Computed values

## germanium interstitial in amorphous Ti<sub>47</sub>N<sub>33</sub>O<sub>20</sub>, relaxed from the largest voids, mean over sites
DFT (r2SCAN) results
remark: not checked against measurements; a learned potential made the glass
solution energy with bulk germanium as the reference state: 1.56 eV

## rhodium interstitial in amorphous GeSe, mean over cells' lowest sites
HSE06 on r2SCAN geometries results
remark: not checked against measurements; a learned potential made the glass
(+3/+1) thermodynamic transition level above the valence band edge: 0.32 eV
(+1/0) thermodynamic transition level above the valence band edge: 0.71 eV

## surface reaction Al(CH<sub>3</sub>)<sub>2</sub>Cl(ads) → Al(CH<sub>3</sub>)<sub>2</sub>(ads) + Cl(ads) on Al/Rh-terminated RhAl(110) initially covered with PF<sub>3</sub> at 3.0 per nm², 1.01 nm² cell
RPBE//rev-vdW-DF2 results
remark: the saddle has no imaginary mode on a rigid slab
TS energy vs. gas-phase reactant: 0.37 eV
transition-state destabilization relative to the clean surface, both energies referenced to the gas (positive = less stable): 0.79 eV

## zinc-blende indium phosphide, Vac<sub>P</sub>-Mg<sub>In</sub>, charge +1, spin 1/2, about C3v symmetry
PBEsol on HSE06 geometries results
remark: this charge is never the stable one
N↑ − N↓ summed over all In atoms: 0.64 electrons
N↑ − N↓ summed over all Mg atoms: 0.05 electrons
N↑ − N↓ summed over all P atoms: 0.32 electrons

## lithium interstitial in amorphous Ti<sub>37</sub>Al<sub>27</sub>C<sub>36</sub>, relaxed from the largest voids, mean over sites
RPBE on r2SCAN geometries results
remark: not checked against measurements; a learned potential made the glass; an estimate, as the glass settled further at some sites
solution energy with bulk lithium as the reference state: 0.25 eV

## wurtzite indium nitride, Au<sub>i</sub> center
DD-RSH-CAM + a hydrogenic model with r2SCAN's band mass results
remark: an unsure finite-size correction; a lower state may be missing; spin-orbit coupling matters here, and is left out; less sure for a partly filled d or f shell; this method missed its lab check
(+1/0) thermodynamic transition level above the valence band edge: 0.68 eV
(+1/0) thermodynamic transition level below the conduction band edge: 0.00 eV

## the gas-phase dissociation AlBr3(thf) → AlBr3 + THF, thf: tetrahydrofuran
CCSD(T)//ωB97X-D3(BJ) results
remark: not checked against measurements
energy required to break the bond at T = 0 K: 1.59 eV

## 4H-SiC in P63mc, C on Si's site next to F on C's site, 4H polytype, charge +2, spin 1/2, on the hexagonal site of Si and the quasi-cubic site of C, about Cs symmetry, nucleus: Si with 4 C at 1.88 to 1.93 Å, 3.03 Å from the atom with the most spin, mean of 2 alike
hybrid DFT (HSE06) results
remark: the isotropic part lacks core polarization
²⁹Si A-tensor principal component of least magnitude: -27.9 MHz
middle principal silicon-29 HFC value by magnitude: -28.8 MHz
largest-magnitude principal component of A(²⁹Si): -33.5 MHz

## otherwise bare AlAs(110), reaction AsH2C(CH3)3(g) + CH3* → AsHC(CH3)3* + CH4(g) (exchange with a surface group; the molecule's H atom bonds to the surface group's C atom, and the rest of the molecule stays on the surface) at a surface Al atom, a neighbouring As bears H, 1.36 nm² cell
RPBE//r2SCAN+rVV10 results
remark: not checked against measurements
E<sub>a</sub> (relative to the adsorbed state): 1.13 eV
apparent barrier referenced to separated reactants: 0.85 eV
backward barrier from the adsorbed products: 0.97 eV

## InN (P63mc) with Sn on 1.39% of the In sites (4.5×10²⁰ cm⁻³), periodic array of neutral dopants, at the undoped r2SCAN lattice, no spin-orbit coupling
DFT (r2SCAN) results
remark: the same calculation in HSE06 missed its lab check
Fermi level relative to the valence band maximum: 1.306 eV
energy upshift ΔE of the fundamental absorption edge: 1.341 eV
electron Drude effective mass: 0.335 m_e
unscreened free-carrier plasma energy: 1.35 eV

## Zr diffusion along the coincidence interface of Cu(001) with TiN(001), matched at 13:9 surface cells, rotated by 33.7°, TiN strained by 1.5% and 1.5%
DFT (PBEsol) results
remark: the same calculation in r2SCAN missed its lab check; an idealized interface
activation energy Q for diffusion parallel to [110], incl. any defect formation: 1.87 eV
activation energy Q for diffusion parallel to [-110], incl. any defect formation: 1.87 eV

## gaseous NbF4(OtBu)⁻, doublet, anion of: (tert-butoxo)tetrafluoroniobium
ωB97X-D3(BJ) results
energy of zero-point vibrations: 3.636 eV